Calculated properties

| Formula | Space group | System | Method | D(E) averaged from about 0.2 eV below to about 0.2 eV above E$_{F}$ [states/eV per atom] |
|---|---|---|---|---|
| Sc$_{2}$RuIr (110) | Fm$\bar{3}$m, No. 225 | 6.7 Å thin film | DFT-HSE06 | 0.688 |